Computed values

[r2SCAN] 4H-SiC [P63mc], Ru on Si's site, 4H polytype, hexagonal (h) Si site, charge +1, 1 unpaired electron (remark: rough, as its electronic state depends on the k-points; sensitive to a small gap between the defect's levels): Ru–C stretching force constant for the 3 nearest C neighbors = 11.6 eV/Å², bond-stretching force constant k between Ru and its 4th closest C atom = 11.7 eV/Å²